- a-In-Zn-O (cation ratio In:Zn = 5:1), Zn atom (bonded to 4 O; 2.57 Å from the defect) at interstitial H (charge -1; as a hydroxyl; nearest metals Zn at 2.5 Å, Zn at 2.6 Å, In at 2.7 Å, In at 2.7 Å and In at 2.8 Å): r²SCAN (remark: such values missed their lab check; a learned potential made the glass; it may ionize in a larger cell; metals trap two of the electrons, and in HSE06 such forms are almost never as stable as charge +1) C_Q(⁶⁷Zn) 18.9 MHz, quadrupolar asymmetry parameter ηQ 0.35
- reaction SiH2I2* → SiHI2* + H* on Si-terminated PtSi(011) (axes b < a < c) precovered with 3.8 CH3 per nm², 1.58 nm² surface supercell: harmonic transition-state theory on optB88-vdW//rev-vdW-DF2 (remark: the same calculation in rev-vdW-DF2 missed its lab check on clean surfaces' barriers; any barrier to entering the layer is left out) log10 of the reactive sticking probability at 300 °C, assuming no blocking by the layer -0.8
- hexagonal Pd2Si (palladium silicide) (P-62m), free-standing 1.68 nm thick (10-10) film, atomic layers: 21, termination: Pd on Si (both faces), unrelaxed first interlayer spacing: 0.34 Å, temperature: 300 K, current direction: [1-210]: PBEsol on rescaled r2SCAN geometries (remark: not checked against measurements) ballistic conductance per width G/W at -0.2 eV relative to the Fermi level 7.80 G₀/nm, ballistic conductance per width G/W at -0.1 eV relative to the Fermi level 6.18 G₀/nm, ballistic conductance per width G/W at +0.1 eV relative to the Fermi level 5.90 G₀/nm, ballistic conductance per width G/W at +0.2 eV relative to the Fermi level 6.46 G₀/nm
- amorphous multicomponent oxide with In, Ga and Zn cations in a mole ratio of 3:2:1, O atom (of a hydroxyl; neighbours In at 2.16 Å (which has 6 O), In at 2.30 Å (5 O), In at 2.37 Å (6 O); H at 0.979 Å; 0.98 Å from the defect) at interstitial H (charge +1; as a hydroxyl; nearest metals In at 2.5 Å, In at 2.5 Å, In at 2.6 Å, In at 3.1 Å and Ga at 3.3 Å): HSE06 ΔSCF on r2SCAN geometries (remark: a learned potential made the glass; without the cell's charged background, about 0.2 eV higher per unit of positive charge) ΔEB(O 1s) with respect to the pristine-film O average 1.43 eV
- Al(CH3)3 adsorbed on Al-terminated γ-TiAl(110) precovered with 3.7 CH3CH(CH3)O per nm², 1.37 nm² surface supercell: rev-vdW-DF2 (remark: an adsorbed state may be short-lived; it may split as it lands; the search may have missed a lower arrangement of the layer) intramolecular Al–C bond length of the adsorbed species 1.97 Å
- P on Si's site with added H near the interface of SiO2 on Si(001) (model 3), 7.7 Å into the Si from interface 1: r²SCAN (remark: one site in one model; one charge is only metastable; the passivant doesn't stay bonded at the defect; the same calculation in HSE06 missed its lab check) Fermi energy relative to the Si VBM at which charge states +1 and 0 are equally stable -0.01 eV
- reaction Rh(acac)(cod)* → Rh(cyclo[CCH2CH2CHCHCH2CH2CH])(acac)* + H* on Rh(211) precovered with 5.6 Al per nm², 1.78 nm² cell, acac: acetylacetonate, cod: 1,5-cyclooctadiene: rev-vdW-DF2 (remark: this method missed its lab check on clean surfaces' barriers; the clean surface was searched harder than the layer) ΔΔE_TS (covered − clean, each vs. gas phase) 0.69 eV
- c-silicon, Au_Si–Cr_i, charge 0, spin 3/2, about C3v symmetry, nucleus: Si with 3 Si at 2.35 to 2.36 Å, 1 Au at 2.50 Å and 1 Cr at 2.69 Å, 2.69 Å from the atom with the most spin, mean of 3 alike: DD-PBE0 on HSE06 geometries (remark: may be spin-contaminated; sensitive to the k-mesh; the isotropic part lacks core polarization) isotropic hyperfine interaction with the ²⁹Si nucleus 35.5 MHz, A_dip(²⁹Si) (A∥ = A_iso + 2A_dip) 5.68 MHz
- clean CoSi2(111) surface with Si–Co–Si trilayer termination, surface Si atom (bonded to 3 Co and 3 Si, and to F of the adsorbate; 0.1 Å below the adsorbate-free surface's top heavy atom) beside intact adsorbed MoF6, surface coverage 0.91 nm⁻²: r2SCAN on r2SCAN+rVV10 geometries (remark: partly dissociated, with a bond stretched by over 18%; at best metastable, as a reacted form is lower) Bader charge on Si in the ground state 0.96 e, q_Bader(Si) with the core hole (hole charge included) 0.19 e
- the reaction Ir(EtCp)(cod)* + O* → Ir(cyclo[CH2CH2CHCHCH2CHCHCH])(EtCp)* + OH* on Ir(100), cod: 1,5-cyclooctadiene: harmonic transition-state theory on r2SCAN+rVV10//rev-vdW-DF2 (remark: the same calculation in rev-vdW-DF2 missed its lab check on barriers) log10 k_fwd (s⁻¹ per site, unit coverages) at 200 °C 3.6, log10 k_fwd (s⁻¹ per site, unit coverages) at 300 °C 5.2, log10 k_fwd (s⁻¹ per site, unit coverages) at 400 °C 6.4
- m-zirconium dioxide, Al_Zr–Al_Zr, charge -1, spin 1/2, about C1 symmetry, nucleus: Zr with 7 O at 2.03 to 2.33 Å, 2.22 Å from the atom with the most spin: PBEsol on HSE06 geometries (remark: this charge is never the stable one; the isotropic part is numerically unsure by about 3 MHz; the isotropic part lacks core polarization) isotropic hyperfine parameter a for zirconium-91 -2.23 MHz
- Si-H cleavage, SiH2(GeH3)-H cluster for SiGe, F⁻ with NH4⁺, aqueous, 3 extra explicit H2O, [preassociated etchant] = 1 M, associative mechanism: LC-ωPBE-D3(BJ)/SMD//B3LYP-D4 (remark: this method missed its lab check; the change with temperature is unreliable) log₁₀(k_TST/s⁻¹) per bond (80 °C, [preassociated etchant] = 1 M) -3.2
- elementary step HCOOH* → CHOH* + O* on N(CH3)2-covered Mo(110) with 2.7 preadsorbed N(CH3)2 per nm², 1.12 nm² surface supercell: optB88-vdW//rev-vdW-DF2 (remark: the same calculation in rev-vdW-DF2 missed its lab check on clean surfaces' barriers; the barrier may be too high, as the path starts above the reactants' lowest state) energy barrier for the surface reaction from the adsorbed initial state 0.31 eV, reverse reaction barrier with respect to separately adsorbed products 1.59 eV, ΔΔE_TS (covered − clean, each vs. gas phase) 0.06 eV
- bare (110)-oriented rutile SnO2 surface, etch step CCl4(g) → CCl3 (near the surface, with no covalent bond to it) + Cl (on 1 Sn), where the CCl3 is held as a cation (CCl4 breaking its C-Cl bond), 1.29 nm² supercell: r2SCAN+rVV10 (remark: sensitive to the slab's thickness) HOMO level of the slab before the etch step (E_vac = 0) -7.83 eV, energy of the lowest unoccupied state of the initial slab, referenced to vacuum -6.43 eV, out-of-plane dipole change per cell at the transition state (relative to the surface before reaction, positive outwards) 1.23 e Å
- dried amorphous SiO2, with strained, exposed Si and 1.4 free OH per nm², Al atom (bonded to 3 C, and to O of the surface) of intact adsorbed AlEt3, coverage 0.69 per nm²: PBEsol ΔSCF on r2SCAN+rVV10 geometries (remark: not checked against measurements; one small patch, and a learned potential made the glass; the surface is metastable, as it has a lower form; at best metastable, as a reacted form is lower) binding-energy shift of the Al 2p3/2 photoelectron peak relative to the Al site with 3 Al–C bonds in the gas-phase AlEt3 precursor -1.32 eV
- aqueous cleavage of the Si-C bond of SiF3-CF3 (a cluster model of a low-k film, as made or after a plasma) by HF, 3 additional explicit water molecules, 1 M etchant, associative mechanism: ωB97M-V/SMD//B3LYP-D4 (remark: this method missed its lab check; the change with temperature is unreliable) effective activation Gibbs energy at 80 °C (maximum rise above the lowest preceding minimum, reactants included) 113.2 kJ/mol, common logarithm of the transition-state theory (TST) rate per bond per second in 1 molar etchant at 80 °C -3.9
- gas-phase protolysis Si(CH3)4 + CH3C(O)OH → Si(CH3)3(OC(CH3)(O)) + CH4: r2SCAN-D4//ωB97X-D3(BJ) (remark: the same calculation in ωB97M-V missed its lab check on activation energies) ΔH‡(298 K) relative to separated reactants on the singlet surface 148.8 kJ/mol
- Ga vacancy near the interface between Al2SiO5 and GaN(0001), 0.8 Å into GaN from interface 1, Ga-face GaN (0001) / Al2SiO5, mixed 3 N, 1 O coordination: HSE06 (remark: one site in one model) total spin magnetisation in charge state -1 2 μB, shortest O–N separation across the vacancy, charge state -1 3.14 Å, largest Hirshfeld atomic magnetic moment, on N, in charge state -1 0.77 μB
- a-Ga-Zn-O (cation ratio Ga:Zn = 5:1), O atom (of a hydroxyl; neighbours Ga at 1.87 Å (which has 4 O), Ga at 2.19 Å (5 O); H at 0.972 Å; 0.97 Å from the defect) at interstitial H (charge +1; as a hydroxyl; nearest metals Ga at 2.3 Å, Ga at 2.8 Å, Ga at 2.9 Å, Zn at 2.9 Å and Ga at 3.1 Å), convolved with a 1 eV broadening function, energies calibrated on the observed peak of ZnO: r2SCAN with half a core hole (remark: not checked against measurements; a learned potential made the glass) O K-edge absorption cross section at the 1st of 2 peaks 1.25 Mb, O K-edge XAS peak cross-section (peak 2 of 2) 1.25 Mb
- Sc substituted for Al at the metastable coincidence heterointerface between (111)-oriented Al3Sc and N-terminated (000-1)-oriented wurtzite AlN, antisite coverage of 1 per 1.16 nm², lattice matching 4:13 (surface cells), θ = 13.9°, ε(AlN) = 3.2%, 3.2%: RPBE (remark: the same calculation in r2SCAN missed its lab check; an idealized interface, with no sites tried inside the AlN; the clean interface may be only metastable; the fracture surfaces are metastable; the conductor would break within itself first; includes a transfer of charge that parted faces wouldn't have) Rice–Wang cohesion change ΔW_sep per antisite atom on the AlN fracture surface (negative means embrittling, positive means strengthening) -4.16 eV
- the gas-phase dissociative electron attachment e⁻ + Pt(MeCp)Me2(NH2) → Pt(MeCp)Me(NH2)⁻ + CH3: PBE0-D3(BJ)//ωB97X-D3(BJ) (remark: not checked against measurements) thermodynamic threshold (T = 0 K) 0.52 eV
- cubic boron nitride, C_B–V_B, charge 0, spin 1, about Cs symmetry, nucleus: B with 4 N at 1.52 to 1.59 Å, 1.52 Å from the atom with the most spin, mean of 2 alike: HSE06 (remark: in a test radical the isotropic part was over 25% off the all-electron value) principal ¹¹B hyperfine coupling constant of smallest magnitude -4.51 MHz, boron-11 HFC principal value (second largest in magnitude) -8.40 MHz, boron-11 HFC principal value (largest in magnitude) -9.16 MHz, core-polarization correction to the ¹¹B Fermi-contact hyperfine coupling 0.68 MHz
- amorphous Ga2O3, Ga atom (bonded to 6 O at 1.94 to 2.19 Å), defect-free, quenched sample 6: HSE06 on r2SCAN geometries (remark: such values missed their lab check; a learned potential made the glass) ⁷¹Ga C_Q 16.1 MHz
- amorphous Si3N4 with 4.3 NH2 and 4.3 NH per nm², etch step (*N)SiF3 + HCl(g) → *NH + SiClF3(g) (HCl breaking the last Si-N back bond; once the site has reacted with 2 HF), at the Si that starts bonded to F at 1.57, F at 1.58, F at 1.59 and N at 1.68 Å, whose 1.68 Å bond breaks, 1.16 nm² cell: RPBE//r2SCAN+rVV10 (remark: not checked against measurements; one patch of a glass that a learned potential made; one site of one small amorphous model; the reference surface relaxed to a lower form; the surface is metastable, as it has a lower form) energy of the separated products relative to the separated reactants for the best site found -0.92 eV
- H-passivated Ge(111) surface with one H bonded to each top-layer Ge, band of the Ge-H stretch of GeH bonded to three Ge (the lower in wavenumber of 2 such; 2 modes per cell) at the reacting site after the step Ge-H* + SiMe3(NMe2) → Ge-SiMe3* + HNMe2, 1.2 nm² supercell: r2SCAN+rVV10 (remark: the product may have lower forms) average length of the bonds undergoing the stretching vibration 1.548 Å, bond-parallel Cartesian force constant k∥ between the two bonded atoms 14.4 eV/Å²
- FE Hf0.5Zr0.5O2(001) (Pca2_1) between (001)-oriented rhodium plates with no voltage across them, 8 cation planes in the ordered alloy film, lattice mismatch taken up by straining the fcc rhodium, sharp-interface monodomain model, polarization relative to the cubic fluorite parent: r2SCAN+rVV10 (remark: the same calculation in HSE06 missed its lab check; the electrode is strained by up to 6.2%; an electrode reconstructed) n-type SBH (polarization away from the interface) 2.15 eV, φBn at the interface where P points from the film into the electrode 2.82 eV, φBp at the interface where P points from the electrode into the film 2.46 eV, EF − EV at the interface that the polarisation points towards 1.78 eV
- reaction Ru(PhEt)(chd)* + O* → Ru(cyclo[CH2CHCHCHCHCH])(PhEt)* + OH* on Ru(0001), PhEt: ethylbenzene, chd: 1,3-cyclohexadiene: harmonic transition-state theory on optB88-vdW//rev-vdW-DF2 (remark: the same calculation in rev-vdW-DF2 missed its lab check on barriers; an adsorbate's ring lies on the surface, and has nearly left its metal) log10 of the backward rate constant in site⁻¹ s⁻¹ at 300 °C and unit coverages -15.0
- N-decorated O vacancy near the interface of amorphous Al2O3 on amorphous InGaZnO4, at a depth of 1.2 Å in amorphous Al2O3 from interface 1: TASK (remark: one site in one model; one charge is only metastable; the glass itself may hold the carrier; the passivant doesn't stay bonded at the defect; includes a wider rearrangement of the stack; an unsure charge correction; the same calculation in HSE06 missed its lab check) defect level (+5/+3) above EV of a-InGaZnO4 0.07 eV
- short-circuited TiN(111)/Al0.67Sc0.33N(0001)/TiN(111) capacitor with a wurtzite film and Ti-terminated electrodes, 8 cation planes thick, ordered alloy with zigzag chains of the rarer cation, rock-salt TiN strained to fit the film, abrupt single-domain model, with Mo in place of the metal of the electrode's first plane at its top interface, polarized away from the top interface, planes counted from the interface that the polarization points away from: r2SCAN+rVV10 (remark: not checked against measurements; the electrode is strained by up to 5.6%; an electrode reconstructed) DOS(EF) of cation plane 1 0.044 per eV per cation, DOS(EF) of cation plane 2 0.0061 per eV per cation, DOS(EF) of cation plane 3 0.00063 per eV per cation, DOS(EF) of cation plane 4 0.00011 per eV per cation, DOS(EF) of cation plane 5 0.00023 per eV per cation, DOS(EF) of cation plane 6 0.0011 per eV per cation
- pristine cobalt (0001) substrate, surface Co atom (bonded to 9 Co, and to Al of the adsorbate; level with the adsorbate-free surface's top heavy atom; one of 3 alike) beside the adsorbed product of the step AlMe3 → AlMe2* + Me*, surface coverage 1.19 nm⁻²: RPBE ΔSCF on r2SCAN+rVV10 geometries (remark: its lab check passed, but had no case like this; the product may have lower forms; about the mean of a spin-split line) binding energy offset of the cobalt 2p3/2 photoemission peak from the substrate's own peak -0.13 eV
- NF3 on clean GaN(10-10), coverage 1.01 per nm², reacted: split into N2 (with N from the surface, on Ga) and 3 × F (on Ga), 3 F-N bonds opened: HSE06-D3//r2SCAN+rVV10 (remark: not checked against measurements; other products may be lower) reactive chemisorption energy, gas-phase reference (negative = exothermic) -9.75 eV
- amorphous In-Ga oxide (In:Ga = 3:1), In atom (bonded to 6 O at 2.10 to 2.28 Å), defect-free, quenched sample 5: HSE06 on r2SCAN geometries (remark: such values missed their lab check, which had only other elements; a learned potential made the glass) ¹¹⁵In quadrupole coupling C_Q (eQV_zz/h) -203 MHz